monoclinic ZrO₂ in P2₁/c, platinum-on-zirconium substitution, in the q = -2 charge state; r2SCAN; atoms-in-molecules (AIM) charge of one zirconium atom 4.6 Å from the defect's center: 2.64 e